Formula	Space group	Functional	Remark	Result
Pr₂Mn₂O₃Se₂	No. 139	r2SCAN	4f levels left out; 4f moments left out	band-gap shift per unit pressure -48.2 meV/GPa; theoretical band-gap deformation potential dE_g/d ln V 3.80 eV; theoretical dE_g^dir/d ln V 3.10 eV; log-log slope of magnetic moment versus volume 0.15; bulk modulus B 78.9 GPa
LaScGeO₅	No. 15	r2SCAN	-	band-gap shift per unit pressure 18.2 meV/GPa; theoretical band-gap deformation potential dE_g/d ln V -2.08 eV; theoretical dE_g^dir/d ln V -2.08 eV; bulk modulus B 114 GPa
RuO(SO₄)	No. 15	r2SCAN	-	band-gap shift per unit pressure 1.1 meV/GPa; theoretical band-gap deformation potential dE_g/d ln V -0.07 eV; theoretical dE_g^dir/d ln V 0.36 eV; log-log slope of magnetic moment versus volume 0.34; bulk modulus B 64.9 GPa
Be2(BO3)(OH)·H2O	P1	r²SCAN+rVV10	-	band-gap shift per unit pressure 59.5 meV/GPa; theoretical band-gap deformation potential dE_g/d ln V -3.60 eV; theoretical dE_g^dir/d ln V -4.77 eV; bulk modulus B 60.6 GPa
Ba₂MgH₆	No. 164	r2SCAN	-	band-gap shift per unit pressure 1.0 meV/GPa; theoretical band-gap deformation potential dE_g/d ln V -0.04 eV; theoretical dE_g^dir/d ln V -0.54 eV; bulk modulus B 40.1 GPa
half-Heusler TiCoAs	-	r2SCAN	-	band-gap shift per unit pressure 9.8 meV/GPa; theoretical band-gap deformation potential dE_g/d ln V -1.73 eV; theoretical dE_g^dir/d ln V -2.71 eV; bulk modulus B 177 GPa
ordered ZnTe₀.₈Se₀.₂	No. 156	r²SCAN+rVV10	-	band-gap shift per unit pressure 25.1 meV/GPa; theoretical band-gap deformation potential dE_g/d ln V -1.36 eV; theoretical dE_g^dir/d ln V -1.36 eV; bulk modulus B 54.2 GPa
C₁₀H₁₀CdCl₄N₂	No. 15	r²SCAN+rVV10	-	band-gap shift per unit pressure 23.8 meV/GPa; theoretical band-gap deformation potential dE_g/d ln V -0.56 eV; theoretical dE_g^dir/d ln V -0.63 eV; bulk modulus B 23.6 GPa
BaLa₂Te₄	No. 62	r²SCAN+rVV10	-	band-gap shift per unit pressure -82.5 meV/GPa; theoretical band-gap deformation potential dE_g/d ln V 3.17 eV; theoretical dE_g^dir/d ln V 3.17 eV; bulk modulus B 38.5 GPa
Bi₃AsTe₃S₃	No. 160	r²SCAN+rVV10	-	band-gap shift per unit pressure 36.0 meV/GPa; theoretical band-gap deformation potential dE_g/d ln V -1.09 eV; theoretical dE_g^dir/d ln V 0.83 eV; bulk modulus B 30.3 GPa
Ba₂PN₃	No. 2	r2SCAN	-	band-gap shift per unit pressure 7.3 meV/GPa; theoretical band-gap deformation potential dE_g/d ln V -0.58 eV; theoretical dE_g^dir/d ln V -0.24 eV; bulk modulus B 79.4 GPa
FeNF2	C2/m	r²SCAN+U+rVV10	-	band-gap shift per unit pressure -40.6 meV/GPa; theoretical band-gap deformation potential dE_g/d ln V 0.46 eV; theoretical dE_g^dir/d ln V 0.29 eV; log-log slope of magnetic moment versus volume 0.00; bulk modulus B 11.3 GPa